Task: estimate the DFT-PBEsol result for orthorhombic W<sub>2</sub>Mo<sub>2</sub>RuRhCo<sub>10</sub> [Imm2, #44].
Answer: density of states within about 0.4 eV of the Fermi level 0.878 states/eV per atom, spin polarisation near the Fermi level -1.52 %, largest spin moment on one atom 0.390 μB and energy of mixing from WMoRhCo5 and WMoRuCo5 in the Amm2 structure 0.472 meV/atom

Q: What does r2SCAN+D3(BJ) give for tetragonal MgHf<sub>4</sub>In<sub>5</sub> [P4/mmm, #123]?
A: The energy of formation is -0.24 eV/atom.

Task: estimate the mBEEF result for a sheet of Zr2S3Se [Pmn21] (4 layers).
Answer: theoretical band gap 1.15 eV

Task: estimate the DFT (r2SCAN) result for neutral Co<sub>Ag</sub> (site 2 of 2) in monoclinic Co<sub>3</sub>Ag<sub>2</sub>Cu<sub>3</sub> [Cm, #8] (24-atom supercell, elemental reference states) (remark: doubtful: it includes the strain energy of another functional's geometry).
Answer: defect formation energy -0.56 eV